DFT results

formula, symmetry, functional, volume [Å³/atom]
Au3IrOF4, C2, r2SCAN, 15.2
PbAuInO5 (lead gold indium oxide), "P3m1, no. 156", r2SCAN+rVV10, 13.0